First-principles data

PbTe, 2D sheet by DFT-r2SCAN -> ionization energy 4.70 eV
ZrHf2SSe5 [P3m1], +0.5% strain applied along the [0001] axis by r2SCAN+rVV10 -> volume 25.0 A^3/atom